* Na2ThCl6 (P-31m): r²SCAN+D3(BJ)-ATM energy of formation -2.35 eV/atom
* VMo5Ge2 (P-4m2): DFT-PBEsol energy of formation -0.27 eV/atom
* Nb3Mo (Fm-3m): PET-MAD-S 1.6 (machine-learned potential) energy of formation -0.03 eV/atom
* BaZrAs2O8 (P-3): DFT-r2SCAN energy of formation -2.38 eV/atom
* AgCuGa2 (I-4m2): DFT-HSE06 (remark: doubtful: it includes the strain energy of another functional's geometry) energy of formation 0.03 eV/atom
* Ti2N2O (Cmc2_1): OFR2 energy of formation -1.99 eV/atom
* RbK2LuBr6 (R3): r²SCAN+SOC energy of formation -2.15 eV/atom
* CuAgCdSnSSe3 (P1): DFT (LDA) (remark: doubtful: it includes the strain energy of another functional's geometry) energy of formation -0.31 eV/atom
* ZrTiCSe (R3m): DFT-r2SCAN energy of formation -1.29 eV/atom
* CaPtSn2Si (I4mm): MS1 energy of formation -0.54 eV/atom
* LaAgO (P4/nmm): mBEEF energy of formation -2.22 eV/atom
* TaNb2Au3 (P4/mmm): DFT-r2SCAN energy of formation -0.11 eV/atom